First-principles data

## slab model of the monoclinic HfO₂ (1̄11) surface (P21/c, free-standing, 6 cation layers), bare, doped with 1 Nb for Hf and 1 N for O per 44 Å² cell, dopants in the outermost cation layer
one-shot HSE06 on r2SCAN+rVV10 orbitals and geometries results
remark: not checked against measurements
solution energy (taking up monoclinic NbON and giving off monoclinic HfO2): 0.064 eV per Nb